## zirconium(IV) silicate (ZrSiO4) (space group I41/amd), Ru(Si) defect
r2SCAN with HSE06 band edges results
remark: less sure for a partly filled d or f shell; an unsure finite-size correction; the carriers may be the host's own; a charge may not be stable; the host's gap may be too narrow
transition level above valence band (-3/-4): 6.12 eV
transition level below conduction band (-3/-4): 0.33 eV

## zinc-blende boron nitride, Se(N) defect
r2SCAN with HSE06 band edges + a hydrogenic model with r2SCAN's band mass results
remark: the host's gap may be too narrow; this method missed its lab check
transition level above valence band (+1/0): 5.68 eV
transition level below conduction band (+1/0): 0.11 eV

## wurtzite ZnO (space group P63mc), P on O's site, net spin 1 μB at charge +6 and 0 μB at charge +5
HSE06 results
remark: it has rearranged away from the named sites; the same atoms are lower as another defect; an unsure charge correction
transition level above valence band (+6/+5): 0.06 eV
transition level below conduction band (+6/+5): 2.48 eV

## 4H-SiC (space group P63mc), S on C's site next to vanadium (V, which isn't a vacancy) on Si's site, in its lowest form at each charge
HSE06 results
remark: not checked against measurements
transition level above valence band (+1/0): 2.84 eV
pressure coefficient of the transition level's height above the valence band (+1/0): 8 meV/GPa
pressure coefficient of the transition level's depth below the conduction band (+1/0): -6 meV/GPa

## aluminium antimonide (AlSb), substitutional vanadium on the Al site
r2SCAN+rVV10 with HSE06 band edges results
remark: spin-orbit coupling matters here, and is left out; less sure for a partly filled d or f shell; this method missed its lab check
transition level above valence band (0/-1): 1.22 eV
transition level below conduction band (0/-1): 0.54 eV

## HfZrO4 (space group Cmmm), Ag on Zr's site
DD-RSH-CAM results
remark: less sure for a partly filled d or f shell; a charge may not be stable
transition level above valence band (+1/0): 1.19 eV
transition level below conduction band (+1/0): 5.33 eV
transition level above valence band (0/-1): 1.27 eV
transition level below conduction band (0/-1): 5.25 eV

## ceria (CeO<sub>2</sub>) (space group Fm-3m, no. 225), lead at the cerium position
r2SCAN with HSE06 band edges results
remark: spin-orbit coupling matters here, and is left out; r2SCAN misplaces the host's 4f levels; the host's gap may be too narrow
transition level above valence band (0/-2): 2.09 eV
transition level below conduction band (0/-2): 1.54 eV

## cubic indium sesquioxide, Hg(In) defect, on the In site with 6 O neighbours at a mean 2.19 Å, net spin 1 μB at charge 0 and 0 μB at charge -1
r²SCAN results
remark: this method missed its lab check
transition level above valence band (0/-1): 1.10 eV
transition level below conduction band (0/-1): 0.57 eV